orthorhombic Au3 Cu3 Sn2 (Amm2, No. 38), +4.5% uniaxial strain along [100] / GGA-PBEsol / maximum distance from Sn to its first-shell neighbors 3.006 Å / average transverse strain -2.180 %
orthorhombic Ba2 O6 Sn1 Ti1 (Amm2, No. 38), +0.8% uniaxial strain along [100] / GGA-PBEsol / maximum distance from Sn to its first-shell neighbors 2.102 Å / average transverse strain -0.249 %
monoclinic Bi2 Ni3 Sn2 (C2/m, No. 12), +3% biaxial strain in the (001) plane / r²SCAN / maximum distance from Sn to its first-shell neighbors 2.788 Å / relative change in the (001) interplanar spacing -2.834 %
monoclinic Al8 C3 Sn3 (C2/m, No. 12), at 2.5 GPa / GGA-PBEsol / maximum distance from Sn to its first-shell neighbors 3.232 Å / ΔV/V$_0$ -3.096 %